Calculated properties

With SG4, we obtain for trigonal Mg2PbSnSe2Te2 in #156 (1 + 1 superlattice) a formation energy per atom of -0.58 eV per atom.
With hybrid DFT (HSE06), we obtain for RhPt2Al2 in Cmmm a calculated electronic band gap of 0.00 eV.